CHC(O)NC on Ru(10-15) was studied in r²SCAN+rVV10//rev-vdW-DF2 (remark: the same calculation in rev-vdW-DF2 missed its lab check), where its formation energy with CH4(g), NH3(g), H2O(g) and H2(g) as reference species equals 4.18 eV.
Within r²SCAN+rVV10, the reaction C5H9O2* + H2 → tBuCOOH + H* at a full inhibitor layer of pivalic acid (bound by tBuCOOH + OH* → C5H9O2* + H2O; 3.6 per nm²) on amorphous Al2O3 with 7.2 OH per nm² (1.11 nm² cell) (remark: one patch of a glass that a learned potential made; the slab has a lower form) is found to have a d_TS(H–O) of the bond formed in the reaction of 1.29 Å, a d_TS(H–Al) of the bond formed in the reaction of 1.81 Å, a H-H separation in the transition state, bond broken in the reaction of 0.94 Å, an O–Al separation at the saddle point for the bond that breaks of 1.93 Å, a lower limit on the imaginary-mode wavenumber at the TS of 411 1/cm and a ΔE_ZPE of the transition state with respect to the isolated reactants of 0.18 eV.
the surface reaction SiH2Cl2(a) → SiH2Cl(a) + Cl(a) on the Si termination of CoSi2(111) in the presence of 16.1 preadsorbed Si atoms per nm² (surface cell area 1.12 nm²) was studied in harmonic transition-state theory on RPBE//rev-vdW-DF2, where its base-10 logarithm of the per-site reverse rate constant in s⁻¹ at 300 °C and unit coverages equals -2.0 and its log10 of the reactive sticking coefficient at 300 °C equals -14.0.
Within r²SCAN, a Ga atom (with a share of the trapped electrons; neighbours O at 1.87, 1.90 and 1.97 Å; nearest metal In at 2.75 Å; 1.62 Å from the defect) at an O vacancy (charge 0; the missing O was bonded to 2 In and 1 Ga; nearest metals Ga at 1.6 Å, In at 1.9 Å, In at 2.4 Å, Ga at 3.0 Å and Ga at 3.4 Å) in indium gallium oxide (amorphous, 1 In per 2 Ga) (remark: not checked against measurements; a learned potential made the glass; with the core hole its sign may differ) is found to have a ΔE_B(Ga 1s, initial state) with respect to the pristine-film Ga average of 0.20 eV and a Ga 1s binding energy shift without final-state effects, relative to the same atom in the absence of the defect of 0.27 eV.
The reaction SnCl2(g) + H* → SnHCl2* (insertion in a surface bond) at a surface Ge atom next to Ge on H-covered Si(001)-2×1 (2.36 nm² cell) was studied in transition-state theory on HSE06-D3(BJ)//r²SCAN+rVV10 (remark: not checked against measurements), where its lg(r/s⁻¹) per vacant site for reaction from the gas phase at 400 °C and 1 Torr equals -3.5, its lg(r/s⁻¹) per vacant site for reaction from the gas phase at 600 °C and 1 Torr equals -2.3, its lg(r/s⁻¹) per vacant site for reaction from the gas phase at 800 °C and 1 Torr equals -1.5, its lg(r/s⁻¹) per vacant site for reaction from the gas phase at 1000 °C and 1 Torr equals -0.9, its base-10 logarithm of the forward reaction rate constant (s⁻¹) from the adsorbed complex at 400 °C equals 2.5 and its base-10 logarithm of the forward reaction rate constant (s⁻¹) from the adsorbed complex at 600 °C equals 4.9.
Within optB88-vdW//rev-vdW-DF2, MoO(NH2)Cl* → MoO(NH)Cl* + H* on the Mo/N-terminated β-Mo2N(001) surface (remark: this method puts whole depositions too far uphill) is found to have a ΔE_r (each adsorbed species calculated separately) of 0.22 eV.
Within r²SCAN+rVV10 on r²SCAN geometries, interstitial Be in amorphous InGaZnO4 (electron chemical potential at midgap) (remark: not checked against measurements; a learned potential made the glass) is found to have a ground-state charge state of 2 e.
Within ωB97M-V/SMD//B3LYP-D4, the aqueous cleavage of the In-Sb bond of In(OH)2(H2O)-SbH2 (a cluster model of InSb) by acid hydrolysis with H3O⁺ (3 further explicit waters, etchant at 1 mol/L, hydrolysis) (remark: this method missed its lab check; includes the metal's uptake of water; the metal may hold too few waters) is found to have a free energy of the pre-reaction complex with respect to the isolated reactants at 25 °C of -34.6 kJ mol⁻¹, a Gibbs energy of the first transition state relative to the separated reactants (3 H transfers, 25 °C) of 90.1 kJ/mol, a free-energy change at 25 °C from the separated reactants to the intermediate with the bond unbroken and no new group besides water on the metal of 39.2 kJ mol⁻¹, a Gibbs free energy change ΔG on going from the separated reactants to the second TS (In–Sb scission) at 25 °C of 59.1 kJ mol⁻¹ and a Gibbs free energy of the product complex relative to the separated reactants at 25 °C of 31.3 kJ mol⁻¹.